Simulation summary

- non-crystalline HfO2 with 6.7 surface OH groups per square nanometer, full inhibitor layer of butylsilane (bound by SiH3(nBu) + H* → SiC4H11* + H2), supercell area 1.19 nm², surface density 4.2 molecules per nm²: HSE06-D3(BJ)//r²SCAN+rVV10 (remark: r2SCAN+rVV10 missed its lab check on layers' densities and losses; one patch of a glass that a learned potential made; this layer may not form) total reaction energy of the layer divided by its number of molecules -1.35 eV
- bare W(110), bis(ethylbenzene)molybdenum adsorbed on a full inhibitor layer of aniline (bound by aniline → C6H6N* + ½ H2; 2.7 per nm²), less one molecule per cell,, 1.48 nm² cell, gas at 10 Pa: transition-state theory on optB88-vdW//r²SCAN+rVV10 (remark: not checked against measurements; a structure isn't fully relaxed; crowded by its periodic images; with estimated vibrations) base-10 logarithm of the equilibrium fractional coverage of the intact adsorbate at 250 °C, without reactions -3.9
- bare TaN(100) (cubic, distorted), reaction MoOCl4 → MoCl4* + O*, 1.54 nm² periodic slab model: r²SCAN+rVV10 (remark: not checked against measurements; a structure isn't fully relaxed; the ideal slab's distortion is peculiar to this cell) annealed-surface reaction energy, separated reactants to adsorbed products -7.95 eV
- dried amorphous SiO2, with strained, exposed Si and 1.4 free OH per nm², reaction Ru(EtCp)2 → RuC14H17* + H* (Ru(EtCp)2 = bis(ethylcyclopentadienyl)ruthenium) at a full inhibitor layer of butanethiol (bound by BuSH → C4H9S* + H*; 0.7 per nm²), 1.45 nm² cell, gas at 10 Pa: transition-state theory on HSE06-D3(BJ)//r²SCAN+rVV10 (remark: not checked against measurements; from a constrained structure, not a true saddle; one patch of a glass that a learned potential made; the product can fall back, so it assumes a further step that takes 1 s; the slab has a lower form; with estimated vibrations) log10 of the net rate per site in s⁻¹ at 150 °C, ignoring competing reactions -16.8, log10 of the net rate per site in s⁻¹ at 250 °C, ignoring competing reactions -16.2, log10 of the net rate per site in s⁻¹ at 350 °C, ignoring competing reactions -16.2
- Cu(111) (clean surface), reaction Ta(NtBu)(NMe2)3 → C10H26N4Ta* + H* (by C-H scission; Ta(NtBu)(NMe2)3 = (tert-butylimido)tris(dimethylamido)tantalum) at a full inhibitor layer of aniline (bound by aniline → C6H6N* + ½ H2; 5.4 per nm²), less one molecule per cell,, 1.48 nm² surface unit cell, gas-phase pressure of 10 Pa: transition-state theory on optB88-vdW//r²SCAN+rVV10 (remark: not checked against measurements; with estimated vibrations) Arrhenius E_a of the reaction from the adsorbed state at 250 °C 1.80 eV, log10 of the surface reaction rate constant relative to the adsorbed state, k in s⁻¹, T = 250 °C -6.2, log10 of the reaction probability at 250 °C -18.2
- bare amorphous Al2O3 substrate, reaction Ru(EtCp)2 → Ru(EtCp)* + EtCp* (Ru(EtCp)2 = bis(ethylcyclopentadienyl)ruthenium) at a full inhibitor layer of aniline (bound by aniline → C6H6N* + H*; 2.7 per nm²), less one molecule per cell,, 1.11 nm² surface unit cell, gas-phase pressure of 10 Pa: transition-state theory on rev-vdW-DF2//r²SCAN+rVV10 (remark: not checked against measurements; an unconfirmed saddle; crowded by its periodic images; one patch of a glass that a learned potential made; the product can fall back, so it assumes a further step that takes 1 s; with estimated vibrations) log10 of the net rate per site in s⁻¹ at 150 °C, ignoring competing reactions -44.2, log10 of the net rate per site in s⁻¹ at 250 °C, ignoring competing reactions -38.4, log10 of the net rate per site in s⁻¹ at 350 °C, ignoring competing reactions -34.4
- wurtzite CoO(0001) with 5.7 bridging OH per nm² (a model of native cobalt oxide), reaction O-H* + Mo(NtBu)2(NMe2)2 → O-Mo(NtBu)(NHtBu)(NMe2)2* (Mo(NtBu)2(NMe2)2 = bis(tert-butylimido)bis(dimethylamido)molybdenum), 1.40 nm² periodic slab model: rev-vdW-DF2//r²SCAN+rVV10 (remark: not checked against measurements; this method nearly closes the oxide's gap) adsorbed-product state energy with respect to the isolated reactants -1.81 eV
- N-MoO2Br* on AlN(0001) (surface Al terminated by 75% NH2 and 25% NH3), formed by reaction of MoO2Br2 with N-H* and elimination of HBr, H2 adsorbed, 1.00 nm² periodic slab model: transition-state theory on ωB97M-V//r²SCAN+rVV10 (remark: not checked against measurements; the polar slab has an unscreened field; the precursor's own reaction is doubtful) Arrhenius parameter E_a of molecular desorption at 250 °C 0.00 eV, log10 of the molecular desorption rate constant in s⁻¹ at 150 °C 12.6, log10 of the molecular desorption rate constant in s⁻¹ at 250 °C 12.6, log10 of the molecular desorption rate constant in s⁻¹ at 350 °C 12.6, log10 of the molecular desorption rate constant in s⁻¹ at 450 °C 12.6
- TiN(111), with a full layer of O in the places of the next N, and H on one O in three, carrying the product of Ru(chd)(CO)3 → Ru(chd)(CO)2* + CO, reaction Ru(chd)(CO)2* + H2 → RuH(chd)(CO)2* + H* (with that H on an atom that held the fragment), 0.93 nm² cell: r²SCAN+rVV10 (remark: not checked against measurements; other bonds change too) adsorbed-product state energy with respect to the isolated reactants 0.33 eV
- amorphous MoO3 with 4.1 OH/nm² (model of the native oxide on Mo), reaction O-H* + Hf(NMe2)4 → O-Hf(NMe2)3* + HNMe2 (Hf(NMe2)4 = tetrakis(dimethylamido)hafnium) at a full inhibitor layer of bis(dimethylamino)dimethylsilane (bound by SiMe2(NMe2)2 + H* → SiC4H12N* + C2H7N; 2.0 per nm²), less one molecule per cell,, 1.46 nm² periodic slab model: r²SCAN+rVV10 (remark: not checked against measurements; its electronic state is in doubt; one patch of a glass that a learned potential made) ΔE_r for non-interacting reactants going to non-interacting products -2.09 eV
- amorphous Ta2O5 with 4.7 OH per nm², carrying the product of O-H* + MoCp2H2 → O-MoH(C5H5)2* + H2, reaction MoH(C5H5)2* + H2 → MoH2(C5H5)* + CpH, 1.27 nm² cell: ωB97M-V//r²SCAN+rVV10 (remark: not checked against measurements; one patch of a glass that a learned potential made; the precursor's own reaction is doubtful; the slab has a lower form) activation barrier relative to the adsorbed state 2.42 eV, E_TS relative to the separated reactants 2.32 eV, adsorbed-product state energy with respect to the isolated reactants 0.72 eV, ΔE_r for non-interacting reactants going to non-interacting products 2.22 eV, ΔE, separated reactants → separated products, annealed surface 2.04 eV, gaseous product desorption energy 1.49 eV
- amorphous WO3 with 4.1 OH/nm² (native-oxide model for W) after O-H* + MoOCl4 → O-MoOCl3* + HCl, H2 adsorbed, 1.46 nm² surface unit cell, gas-phase pressure of 10 Pa: transition-state theory on rev-vdW-DF2//r²SCAN+rVV10 (remark: not checked against measurements; one patch of a glass that a learned potential made; the precursor's own reaction is doubtful; the reference surface relaxed to a lower form) base-10 logarithm of the equilibrium fractional coverage of the intact adsorbate at 250 °C, without reactions -7.6
- Co(0001) (clean surface), bis(acetylacetonato)dicarbonylruthenium adsorbed, 1.47 nm² periodic slab model: RPBE//r²SCAN+rVV10 (remark: not checked against measurements; crowded by its periodic images; the adsorbed molecule has a nearly broken bond) molecular ΔE_ads (negative for binding) 2.53 eV
- Si0.5Ge0.5(100) with OH on the Si end and H on the Ge end of each dimer, placed on alternate sides of the row, reaction O-H* + Ru(EtCp)2 → O-Ru(EtCp)* + EtCpH (Ru(EtCp)2 = bis(ethylcyclopentadienyl)ruthenium) at a full inhibitor layer of (dimethylamino)trimethylsilane (bound by SiMe3(NMe2) + H* → SiC3H9* + C2H7N; 3.3 per nm²), less one molecule per cell,, 1.22 nm² surface unit cell, gas-phase pressure of 10 Pa: transition-state theory on optB88-vdW//r²SCAN+rVV10 (remark: not checked against measurements; one random arrangement of the alloy; with estimated vibrations) Arrhenius E_a of the reaction from the adsorbed state at 250 °C 2.14 eV, log10 of the surface reaction rate constant relative to the adsorbed state, k in s⁻¹, T = 250 °C -8.3, base-10 logarithm of the reverse rate coefficient in s⁻¹ at 250 °C 12.7, log10 of the reaction probability at 250 °C -15.8
- (0001) facet of wurtzite-type ZnO bearing 5.6 bridging hydroxyl (OH) groups per square nanometer, HfCl4 adsorbed on a full inhibitor layer of (dimethylamino)trimethylsilane (bound by SiMe3(NMe2) + H* → SiC3H9* + C2H7N; 2.8 per nm²), 1.44 nm² surface unit cell, gas-phase pressure of 10 Pa: transition-state theory on optB88-vdW//r²SCAN+rVV10 (remark: not checked against measurements; it binds more strongly between the inhibitors; rates may be too high at low temperature; the polar slab has an unscreened field; with estimated vibrations) base-10 logarithm of the equilibrium fractional coverage of the intact adsorbate at 250 °C, without reactions -9.2